DFT results

- calcium magnesium fluoride Ca₃MgF₈ (space group Immm, No. 71): WC (remark: doubtful: it includes the strain energy of another functional's geometry) heat of formation -3.78 eV/atom
- Cd6SeTe5 (space group R3): MACE-MPA-0+D3(BJ) (machine-learned potential) lowest Γ-point phonon frequency excluding acoustic modes (imaginary reported as negative) 24.51 cm⁻¹
- cubic BaFeO₃, at 1.5 GPa: r2SCAN meta-GGA (remark: without LO-TO splitting) maximum zone-center phonon frequency (no LO-TO splitting) 455 cm⁻¹
- ordered In₀.₁₂₅Ga₀.₃₇₅Al₀.₅Sb (space group R3m, No. 160): r2SCAN meta-GGA (remark: doubtful) c-axis κ_lat at 300 K 12.95 W/(m·K)